DFT results

## ZrSSe, two-dimensional structure, +3% biaxial strain in its plane
PET-OMat-S (machine-learned potential) results
elastic strain energy: 17.06 meV per atom
average in-plane stress (tensile positive): 2.135 N/m

## Co3NiGeSi3 (space group R3), -2% biaxial strain in the (0001) plane
GFN1-xTB (tight binding) results
elastic strain energy: 6.518 meV per atom
average of the two in-plane principal stresses (tension taken as positive): -4.497 GPa

## GeSiO4 (space group Cmmm), -1% biaxial strain in the (001) plane
PET-OMat-S+D3(BJ) (machine-learned potential) results
elastic strain energy: 2.404 meV per atom
average of the two in-plane principal stresses (tension taken as positive): -4.538 GPa

## Pb6OTe5 (space group C2/m), -1.2% biaxial strain in the (001) plane
GFN1-xTB (tight binding) results
elastic strain energy: 4.284 meV per atom
average of the two in-plane principal stresses (tension taken as positive): -2.112 GPa

## W2MoSi6 (space group C222), -0.5% biaxial strain in the (001) plane
LDA results
remark: doubtful: it includes the strain energy of another functional's geometry
elastic strain energy: -0.914 meV per atom

## KLaSn2O6 (space group P4/mmm), +3% biaxial strain in the (001) plane
r2SCAN results
remark: doubtful
elastic strain energy: 22.45 meV per atom

## Ga6AlN7 (space group C2/m), -0.5% biaxial strain in the (100) plane
r2SCAN results
elastic strain energy: 0.632 meV per atom
average of the two in-plane principal stresses (tension taken as positive): -2.229 GPa

## TiMoN (space group I41md), +2.4% uniaxial strain along [100]
PET-MAD-S 1.6 (machine-learned potential) results
elastic strain energy: 6.892 meV per atom
axial stress under uniaxial loading (tensile positive): 7.602 GPa

## W2MoSi4Ge2 (space group C2), -3.6% biaxial strain in the (001) plane
LDA results
elastic strain energy: 51.53 meV per atom
average of the two in-plane principal stresses (tension taken as positive): -18.09 GPa

## CsBa2AsCl2 (space group P-6m2), +0.75% uniaxial strain along [11-20]
PBE results
elastic strain energy: 0.165 meV per atom
axial stress under uniaxial loading (tensile positive): 0.208 GPa

## cadmium selenite (space group Pnma), +2.4% biaxial strain in the (010) plane
PBEsol results
elastic strain energy: 5.307 meV per atom
average of the two in-plane principal stresses (tension taken as positive): 2.737 GPa

## Ta4WN5 (space group P-6m2), -2% uniaxial strain along [0001]
PET-OMat-S (machine-learned potential) results
elastic strain energy: 9.352 meV per atom
axial stress under uniaxial loading (tensile positive): -14.08 GPa

## Na2Mg5Sn3 (space group I4/mmm), +2.25% biaxial strain in the (001) plane, other dimensions held
MACE-MPA-0 (machine-learned potential) results
elastic strain energy: 4.253 meV per atom
average of the two in-plane principal stresses (tension taken as positive): 1.095 GPa

## PdAu3 (space group I4/mmm), +1.5% uniaxial strain along [001], other dimensions held
PET-OMat-S (machine-learned potential) results
elastic strain energy: 1.905 meV per atom
axial stress under uniaxial loading (tensile positive): 2.316 GPa

## Al3AsSb2 (space group Imm2), +2.4% biaxial strain in the (001) plane
LDA results
elastic strain energy: 8.006 meV per atom
average of the two in-plane principal stresses (tension taken as positive): 1.992 GPa

## W2GeSi3 (space group Amm2), +1.6% biaxial strain in the (001) plane
PET-OMat-S (machine-learned potential) results
elastic strain energy: 9.275 meV per atom
average of the two in-plane principal stresses (tension taken as positive): 6.515 GPa

## MgGa2GeN4 (space group Pmm2), +2% biaxial strain in the (001) plane
PET-MAD-S 1.6 (machine-learned potential) results
elastic strain energy: 6.413 meV per atom
average of the two in-plane principal stresses (tension taken as positive): 4.300 GPa

## Co6HfZr2Si6 (space group C2/m), +0.8% biaxial strain in the (001) plane
CHGNet 0.3.0 (machine-learned potential) results
elastic strain energy: 0.934 meV per atom
average of the two in-plane principal stresses (tension taken as positive): 1.316 GPa

## rock-salt TaC (space group Fm-3m), +0.75% uniaxial strain along [111]
PET-OMAD-S (machine-learned potential) results
elastic strain energy: 0.475 meV per atom
axial stress under uniaxial loading (tensile positive): 2.001 GPa

## ZrSnS4 (space group P2/m), +2% uniaxial strain along [001]
PET-OMAD-S+D3(BJ) (machine-learned potential) results
elastic strain energy: 2.510 meV per atom
axial stress under uniaxial loading (tensile positive): 1.923 GPa

## WSeTe (space group P63mc), -1.5% biaxial strain in the (0001) plane
LDA results
elastic strain energy: 6.569 meV per atom
average of the two in-plane principal stresses (tension taken as positive): -3.292 GPa

## wurtzite gallium monophosphide, +1.2% shear strain between [11-20] and [0001]
PBE results
elastic strain energy: 0.383 meV per atom
shear stress τ: 0.503 GPa

## wurtzite aluminium arsenide, +1.5% uniaxial strain along [1-100], other dimensions held
LDA results
elastic strain energy: 1.967 meV per atom
axial stress under uniaxial loading (tensile positive): 1.954 GPa

## CsCl-type nickel monoaluminide, -1% uniaxial strain along [110]
EAM (force field) results
elastic strain energy: 0.564 meV per atom
axial stress under uniaxial loading (tensile positive): -1.577 GPa